First-principles data

optPBE-vdW run on W₃GaAl₃Ge₂(001) surface (C2), 6.7 Å film finished: computed E_gap = 0.00 eV
HSE06 hybrid DFT run on La₂ScZn(110) surface (P4mm), 5.0 Å film finished: computed E_gap = 0.00 eV
HSE06 hybrid DFT run on LaAu₂, (110) slab, about 8 Å thick, with Ag for the outermost Au finished: computed E_gap = 0.00 eV
GGA-PBEsol run on BaAu₃Bi₃(0001) surface (P6₃/m), 7.2 Å film (remark: doubtful: the gap is so narrow that the bands may be crossed or inverted) finished: computed E_gap = 0.12 eV